{"formula": "low-density a-InGaZnO4 (ρ = 5.24 g/cm³)", "case": "O atom (bonded to 1 In and 2 Zn; 2.80 Å from the defect) at interstitial H (charge -1; as H on metal; nearest metals Zn at 1.8 Å, In at 1.9 Å, Zn at 2.7 Å, Ga at 2.7 Å and In at 2.8 Å)", "xc": "HSE06 on r2SCAN geometries", "remark": "such values missed their lab check; a learned potential made the glass; usually not the lowest form at this charge; includes a lasting rearrangement of the glass", "NQCC C_Q for ¹⁷O [MHz]": 4.71}
{"formula": "gaseous CH3CCH", "case": "10 Pa in a N2 background of 100 Pa", "xc": "unimolecular rate theory on r2SCAN-D4//PBE0-D3(BJ)", "remark": "the same calculation in ωB97M-V missed its lab check on main-group rates; faster routes may be missing", "upper-limit log10 k_tot (k_tot in s⁻¹), single-step unimolecular dissociation, all channels, 100 °C": -32.4, "upper-limit log10 k_tot (k_tot in s⁻¹), single-step unimolecular dissociation, all channels, 200 °C": -22.3, "upper-limit log10 k_tot (k_tot in s⁻¹), single-step unimolecular dissociation, all channels, 300 °C": -15.7, "upper-limit log10 k_tot (k_tot in s⁻¹), single-step unimolecular dissociation, all channels, 400 °C": -11.2, "temperature for an upper-limit total one-step unimolecular decomposition rate of 0.01 s⁻¹ [°C]": 800}
{"formula": "non-crystalline In–Ga–Zn oxide with [In]:[Ga]:[Zn] = 1:2:1", "case": "O atom (of a hydroxyl; neighbours Ga at 1.90 Å (which has 4 O), Ga at 1.97 Å (5 O); H at 0.971 Å; 0.97 Å from the defect) at interstitial H (charge +1; as a hydroxyl; nearest metals Ga at 2.4 Å, Ga at 2.4 Å, Zn at 2.4 Å, Ga at 2.7 Å and Zn at 2.8 Å)", "xc": "LAK ΔSCF on r2SCAN geometries", "remark": "a learned potential made the glass; without the cell's charged background, about 0.2 eV higher per unit of positive charge", "oxygen 1s core-level binding energy minus its mean value in the film without defects [eV]": 2.12}
{"formula": "the second transition state in the aqueous cleavage of the Si-O bond of Si(CH2NH2)(OH)2-OSiH3 (a cluster model of a low-k film or a silane's monolayer) by F⁻", "case": "3 further explicit waters, etchant at 1 mol/L, associative path; at this point: Si-O breaks", "xc": "ωB97M-V/SMD//B3LYP-D4", "Wiberg bond order (WBO) of the silicon–oxygen bond to the leaving group": 0.21, "q_IAO(central Si) [e]": 1.83, "q_IAO(leaving O) [e]": -1.04}